First-principles data

When Zn2GeTe4 [I-42m] is calculated with the study of doping limits (r2SCAN+rVV10, against HSE06's band edges), the n-type doping limit below the conduction-band bottom is 0.082 eV and the p-type doping limit above the valence-band top is 0.10 eV.